First-principles data

RPBE on r2SCAN geometries run on tantalum(III) nitride (TaN) (P-62m), Y_Ta defect, lowest-energy inequivalent site (remark: not checked against measurements; may not be converged with the cell's size) finished: Y impurity formation energy, referenced to bulk Y and bulk Ta = -0.57 eV
r2SCAN ΔSCF on r2SCAN+rVV10 geometries run on diamond(111)-H, every outermost C atom singly capped by H, O atom (in OH; bonded to H, and to C of the surface) of reacted atomic O (turned into OH (with H from the slab, on C)), surface coverage 1.14 nm⁻² (remark: not checked against measurements; other products may be lower) finished: O 1s XPS peak shift in binding energy, referenced to O with 2 bonded H neighbours in H2O vapour = -3.45 eV, initial-state contribution to the oxygen 1s chemical shift from oxygen with 2 bonded hydrogen neighbours in H2O vapour = -0.38 eV, core-hole screening part of the O 1s CLS relative to O coordinated to 2 H in an isolated H2O molecule = -3.07 eV